compound	system	theory	remark	result
polar orthorhombic (Pca21) HfO2 with S on 1.56% of the anion sites	stress-free, Hf32O63S cell, lowest unconstrained path found for polarization reversal in 32 formula units	PBEsol	not checked against measurements	polarization switching barrier 44.5 meV per formula unit
polar orthorhombic (Pca21) HfO2 with La on 6.25% of the cation sites and Nb on 6.25% of the cation sites	(001) film at +2% biaxial strain, one quasi-random Hf28La2Nb2O64 cell, uniform polarization reversal with oxygen crossing the cation planes, through Pbcm	r²SCAN+rVV10	not checked against measurements	polarization switching barrier 162.8 meV per formula unit; ΔE between final and initial polarization states, E_final − E_initial, with dopants kept on their original sites 1.8 meV per formula unit; P_s along c (ΔP/2) 72.4 μC cm⁻²